| Formula | System | Method | Remark | Initial-state Zn 1s binding-energy shift (relative to its element's mean in the defect-free film) [eV] | Initial-state Zn 1s binding-energy shift (relative to the same atom without the defect) [eV] |
|---|---|---|---|---|---|
| low-density a-InGaZnO4 model with ρ = 5.24 g·cm⁻³ | Zn atom (bonded to 4 O; 3.65 Å from the defect) at interstitial H (charge -1; as a hydroxyl; nearest metals Ga at 2.5 Å, In at 2.6 Å, Zn at 2.8 Å, In at 3.0 Å and In at 3.1 Å) | r²SCAN | not checked against measurements; a learned potential made the glass; metals trap two of the electrons, and in HSE06 such forms are almost never as stable as charge +1; without the cell's charged background, about 0.2 eV higher per unit of positive charge; with the core hole its sign may differ | -0.21 | 0.24 |